| formula | symmetry | system | method | remark | result | measured |
|---|---|---|---|---|---|---|
| Mo3Ir | Pm-3n | La substituting for Mo, 1 in 24 | PBEsol | - | ΔE_sub 2.8 eV | - |
| pyrite-type GeN2 | - | substitutional As on the N site, 12.5% As doping | HSE06 | - | calculated widest DOS gap near the Fermi level EF 1.844 eV; calculated ε(lowest unoccupied) − ε(highest occupied) 1.844 eV | - |
| Nb2WTaSi4P4 | I4mm | - | PET-MAD-S 1.6 (machine-learned potential) | - | enthalpy of formation -0.6 eV atom⁻¹ | - |
| SnNi2Hf2(100) surface | P4_2/mnm | 14.0 Å thick | HSE06 | - | work function Φ 3.8 eV | - |
| Y5Ta2O12 | C2/m | - | PBEsol | - | near-Fermi-level density of states (DOS, window half-width ≈ 0.4 eV) 0.065 states/eV per atom | - |
| CrB-type SrGe | Cmcm | (001) surface, 6.2 Å film | r2SCAN | - | surface energy per unit area 0.7 J/m2 | - |
| CoRuScP2 | I-4m2 | - | r2SCAN | - | V/N 14 Å^3/atom | - |
| Cd5MgS6 | R3 | substitutional Zn on the Cd site (site 3 of 3), substitution level 1/20 | r2SCAN | - | ΔE_sub -0.2 eV | - |
| Nb4Ta3CN6 | I4mm | substitutional O on the N site (site 3 of 6), 3.33% O doping | r2SCAN+SOC | - | near-Fermi-level density of states (DOS, window half-width ≈ 0.4 eV) 0.364 states/eV per atom | - |
| In2La3 | Immm | - | r2SCAN | - | enthalpy of formation -0.6 eV atom⁻¹ | - |
| TiPtNiZn | I-4m2 | (100) surface, 5.7 Å film | HSE06 | - | near-Fermi-level density of states (DOS, window half-width ≈ 0.2 eV) 0.488 states/eV per atom | - |
| InMg2N | R-3m | neutral Mg-site vacancy, 28-atom cell, chemical potentials of the pure elements | SCAN | doubtful: it includes the strain energy of another functional's geometry | defect formation energy 3.1 eV | - |
| Pt7Rh5 | C2/m | substitutional Ir on the Pt site (next to 6 Pt and 6 Rh), substitution level 1/21 | r2SCAN+SOC | - | near-Fermi-level density of states (DOS, window half-width ≈ 0.4 eV) 1.454 states/eV per atom | - |
| InBiZnS4 | Imma | neutral In-site vacancy, 28-atom host supercell | r2SCAN | - | average displacement of first-nearest-neighbor atoms away from the defect site -0.024 angstrom; max. displacement of host atoms 0.524 angstrom | - |
| Al5InAs6 | C2 | - | PET-OMAD-S (machine-learned potential) | - | G_VRH 33.71 GPa; E_Hill 86.19 GPa; νH 0.278; estimated Vickers hardness (empirical correlation) 5.090 GPa; polycrystalline longitudinal elastic wave velocity vl 5.183 km/s; isotropic aggregate VS 2.872 km/s | - |
| In3Ni | P4_2/mnm | substitutional Pb on the In site (6-fold site), substitution level 1/24 | LDA | - | near-Fermi-level density of states (DOS, window half-width ≈ 0.4 eV) 0.505 states/eV per atom | - |
| AgTi3(100) surface | P4/nmm | 4.3 Å thick | HSE03 | - | calculated band-gap energy 0.0 eV | - |
| copper zinc tin selenide | I-42m | - | LDA | - | calculated widest DOS gap near the Fermi level EF 0.227 eV; calculated ε(lowest unoccupied) − ε(highest occupied) 0.000 eV | Cu2ZnSnSe4 (kesterite, I-4): band gap 1.0 eV (approximate value) |
| WYN3(100) surface | Ama2 | 5.6 Å thick | r2SCAN+SOC | - | ionization potential 4.4 eV | - |
| NiRhTi2Sb2 | R3m | - | PBEsol | - | near-Fermi-level density of states (DOS, window half-width ≈ 0.4 eV) 0.932 states/eV per atom | - |
| Ga5InMg6 | C2/m | neutral Mg-site vacancy (next to 6 Ga, 2 In and 4 Mg), 24-atom host supercell | HSE06 | - | near-Fermi-level density of states (DOS, window half-width ≈ 0.4 eV) 0.332 states/eV per atom | - |
| NiPdTaTe3 | P2_1/m | two-dimensional (2D) nanosheet, thickness of 2 layers | rVV10 | - | work function Φ 4.7 eV | - |
| Ga5Ca3 | P2_1/m | neutral Ca-site vacancy (next to 6 Ca and 9 Ga), 32-atom host supercell | r2SCAN | - | average displacement of first-nearest-neighbor atoms away from the defect site -0.030 angstrom; max. displacement of host atoms 0.199 angstrom | - |
| Cu4Ag3 | I4/mmm | substitutional Ni on the Ag site (12-fold site), substitution level 1/15 | PBEsol | - | ΔE_sub 0.7 eV | - |
| Nb2Ir6Al3Si | I4mm | - | GAM | - | calculated band-gap energy 0.0 eV | - |
| V2Mo5 | C2/m | (001) surface, 6.8 Å film | HSE06 | - | near-Fermi-level density of states (DOS, window half-width ≈ 0.2 eV) 0.709 states/eV per atom | - |
| AlGa3In2N6 | R3 | substitutional O on the N site (site 4 of 4), substitution level 1/12 | MACE-MPA-0 (machine-learned potential) | - | ΔE_sub -2.1 eV | - |
| ZrCoC | P-62m | (10-10) surface, 15.4 Å film | r2SCAN+rVV10 | - | total magnetic moment per atom 0.4 Bohr magnetons per atom | - |
| CoNbGe(010) surface | Pnma | 7.4 Å thick | r2SCAN | - | surface energy per unit area 2.6 J/m2 | - |
| RuTa2Si2(100) surface | C2/m | 8.6 Å thick | r2SCAN | - | near-Fermi-level density of states (DOS, window half-width ≈ 0.2 eV) 0.708 states/eV per atom | - |
| NiY2Ge3 | P6/mmm | neutral Ge-site vacancy, 24-atom host supercell | HSE06 | - | near-Fermi-level density of states (DOS, window half-width ≈ 0.4 eV) 0.345 states/eV per atom | - |
| Ti2Hf3N5 | I4/mmm | substitutional Ta on the Hf site (site 2 of 2), substitution level 1/15 | PET-OMat-S (machine-learned potential) | - | ΔE_sub 1.5 eV | - |